First-principles data

Within PBE+rVV10L, a (100) film of TaAsP (about 12 Å thick (on the ordered crystal's own axes)) is found to have an electron work function of 4.69 eV.
C substituting for N in Na3N in P6/mmm (1 in 8) was studied in DFT (PBEsol), where its unit-cell parameter a equals 4.459 Å, its unit cell dimension c equals 4.750 Å, its average bond length at the dopant site (8 nearest neighbors) equals 2.579 Å and its relative change in mean atomic volume equals 2.003 %.
Within DFT (LDA), PbSi5GeC5 in Cm, No. 8 is found to have a DOS within ~0.4 eV of EF of 0.092 states/eV per atom.
Within HSE06@PBE, the (010) surface of BGaAlP3 in Imm2 (7.2 Å film) is found to have a theoretical electronic band gap of 0.97 eV.
AlInPO5 in P1, No. 1 was studied in r²SCAN+rVV10 (remark: doubtful: it includes the strain energy of another functional's geometry), where its E_form equals -2.53 eV/atom.
Within PBE+D3(BJ), a 2D sheet of ordered In0.5Ga0.5Se in P-3m1, No. 164 (1-layer slab) is found to have an E_form of -0.44 eV/atom.
Within HSE03, a 2D sheet of tetradymite-type Sb2SeTe2 in R-3m, No. 166 (2 monolayers) is found to have an ionization potential of 4.88 eV.
The (11-20) surface of ordered Ga0.4Al0.6As0.6Sb0.4 in R3m, No. 160 (8.3 Å slab) was studied in DFT (PBEsol), where its ionization potential equals 4.99 eV.